Computed values

With r²SCAN, we obtain for a TiWGe₂Si₂(100) slab (No. 5) (6.2 Å slab) a DOS within ~0.2 eV of E_F of 0.644 states/eV per atom.
Calculations on a two-dimensional structure of 2H-tin(IV) sulfide (1 layer thick) with LDA yield an electron affinity (EA) of 5.41 eV. As measured, SnS2 (P-3m1) has an electron affinity of 4.2 eV.
Calculations on the neutral Nᵢ defect in Ba₅Si₃ (No. 130) (32-atom simulation cell) with GGA-PBE (remark: doubtful: the average over energy may be far from the value at the Fermi level itself, and can even change the other way) yield a DOS within ~0.4 eV of E_F of 0.545 states/eV per atom.
Calculations on SnSi₅Ge₆ (No. 6) with GGA-PBE yield a cell parameter a of 6.988 Å, a b lattice parameter of 4.039 Å and a c lattice constant of 9.884 Å.
Calculations on a sheet of Ga4TeSeS2 with GGA-PBEsol (remark: doubtful) yield a valence band maximum below the vacuum level of 5.56 eV.
Calculations on the neutral V_Si defect (site 2 of 3) in ordered Si₁.₅Ge₁.₅N₄ (No. 6) (28-atom simulation cell) with GGA-PBE yield a total spin magnetic moment of the cell of 4.001 Bohr magnetons and a largest atomic spin magnetic moment of 0.631 Bohr magnetons.
With HSE06@PBE, we obtain for Al12P9Sb2As (Cm) a computed largest energy gap near the Fermi level of 1.172 eV and a computed electronic gap between occupied and empty levels of 1.172 eV.
Calculations on a thallium antimony ditelluride(112̄0) slab (No. 166) (11.2 Å slab) with GGA-PBE yield a valence band maximum below the vacuum level of 4.30 eV.
Calculations on NbW₃S₄Se₄ (No. 8) with GGA-PBE (remark: doubtful) yield a DOS within ~0.4 eV of E_F of 0.259 states/eV per atom.
Calculations on a (101) film of AgIn2 (about 9 Å thick) with LDA yield a workfunction of 4.29 eV.
With GGA-PBE, we obtain for a SiAl₂(101̄0) slab (No. 164) (17.2 Å slab) a DOS within ~0.2 eV of E_F of 0.391 states/eV per atom.
With LDA, we obtain for a (001)-oriented film of ZrNi (t ≈ 8 Å, outermost Ni atoms replaced with Pt) a DOS within ~0.2 eV of E_F of 0.913 states/eV per atom.
Calculations on a CSi₂(110) slab (No. 74) (5.1 Å slab) with PET-OMat-S (machine-learned potential) yield a surface formation energy of 0.96 J m-2.
Calculations on fcc cobalt metal with RPBE (remark: doubtful) yield a DOS within ~0.2 eV of E_F of 2.223 states/eV per atom and a Fermi velocity averaged over the Fermi surface of 3.052 10⁵ m/s.
Calculations on an ordered Cd₀.₅Zn₀.₅S(112̄0) slab (No. 156) (9.8 Å slab) with GGA-PBEsol yield a computed direct gap E_g,dir of 1.963 eV.
With SevenNet-l3i5 (machine-learned potential), we obtain for Zr₃C₂ (No. 167) an isotropic shear modulus μ (Hill approximation) of 73.17 GPa, a Hill Young's modulus E_H of 193.9 GPa, a C11 of 273.0 GPa, a C12 of 131.9 GPa, a C13 of 140.9 GPa and a C33 of 292.2 GPa.